{"compound": "thermal ALD of WSi2 on Si-terminated tetragonal WSi2(112) from WCl5, then SiHCl3, then H2", "system": "doses: 10 Pa for 2 s then 100 Pa for 10 s then 100 Pa for 10 s, with 5 s purges", "method": "a mean-field microkinetic model on RPBE//rev-vdW-DF2 (worse than guessing on published processes)", "remark": "this model missed its lab check; some by-products' volatility is assumed; saturation is unsure, as dense layers rebuild the surface; no growth of WSi2; that may be false, as this functional puts deposition too far uphill; not yet steady", "net Si growth per cycle at 100 °C [atoms/nm²]": -0.019, "net W growth per cycle at 100 °C [atoms/nm²]": 0.00, "net Si growth per cycle at 200 °C [atoms/nm²]": 0.00, "net W growth per cycle at 200 °C [atoms/nm²]": 0.00}
{"compound": "thermal ALD, film: TaSi2, starting surface: TaSi2(10-12), Si-terminated, pulse sequence: Ta(CH3)3Cl2, SiH3CH3", "system": "doses: 10 Pa for 2 s then 100 Pa for 10 s, with 5 s purges", "method": "a mean-field microkinetic model on optB88-vdW//rev-vdW-DF2 (worse than guessing on published processes)", "remark": "this model missed its lab check; the model has no sink for the precursor's carbon, so any that stays limits growth; saturation is unsure, as dense layers rebuild the surface; no growth of TaSi2, with solid SiC favoured; that may be false, as this functional puts deposition too far uphill", "net Si growth per cycle at 300 °C [atoms/nm²]": 0.00, "net Ta growth per cycle at 300 °C [atoms/nm²]": 0.00, "net Si growth per cycle at 400 °C [atoms/nm²]": 0.00, "net Ta growth per cycle at 400 °C [atoms/nm²]": 0.00}
{"compound": "thermal ALD of TiSi2 on Si-terminated C49-TiSi2(021) (axes a < c < b) from TiCl4, then Si2Cl6, then H2", "system": "doses: 10 Pa for 2 s then 100 Pa for 10 s then 100 Pa for 10 s, with 5 s purges", "method": "a mean-field microkinetic model on rev-vdW-DF2 (worse than guessing on published processes)", "remark": "this model missed its lab check; no growth of TiSi2; that may be false, as this functional puts deposition too far uphill", "net Si growth per cycle at 100 °C [atoms/nm²]": 0.00, "net Ti growth per cycle at 100 °C [atoms/nm²]": 0.00, "net Si growth per cycle at 200 °C [atoms/nm²]": 0.00, "net Ti growth per cycle at 200 °C [atoms/nm²]": 0.00, "net Si growth per cycle at 400 °C [atoms/nm²]": -0.034, "net Ti growth per cycle at 400 °C [atoms/nm²]": -0.018}